DFT results

compound; symmetry; system; functional; result
RuFe2Pt; P4/mmm; -; GGA-PBEsol; "electronic density of states near the Fermi level (within about 0.4 eV) 1.030 states/eV per atom; max. atomic spin moment m_s 2.496 μ_B"
Ca2Ni6P5; I4/mmm; under 4 GPa; r²SCAN; electronic density of states near the Fermi level (within about 0.4 eV) 0.518 states/eV per atom
HfTaSi; Pnma; -; revPBE+SOC; electronic density of states near the Fermi level (within about 0.4 eV) 0.522 states/eV per atom
V3WO8; Cmmm; -; LAK; "electronic density of states near the Fermi level (within about 0.4 eV) 0.279 states/eV per atom; DOS spin polarization near E_F 99.07 %; max. atomic spin moment m_s 1.701 μ_B"
Zr4Cr3N7; C2/m; -3% uniaxial strain along [100], other dimensions held; DFT-LDA; "electronic density of states near the Fermi level (within about 0.4 eV) 0.333 states/eV per atom; DOS spin polarization near E_F 0.21 %; max. atomic spin moment m_s 2.691 μ_B"
TiOs2; P63/mmc; -; DFT-LDA; electronic density of states near the Fermi level (within about 0.4 eV) 1.017 states/eV per atom
Ta2NbWO8; C2/m; +2.4% biaxial strain in the (001) plane; AM05; electronic density of states near the Fermi level (within about 0.4 eV) 0.500 states/eV per atom
Lu2Ni12P7; P-6; biaxial ε_∥ = +4.5%, (0001) plane; GGA-PBEsol; "electronic density of states near the Fermi level (within about 0.4 eV) 0.567 states/eV per atom; strain energy per atom 38.62 meV atom⁻¹; direction-averaged in-plane stress σ_ip (positive for tension) 10.51 GPa"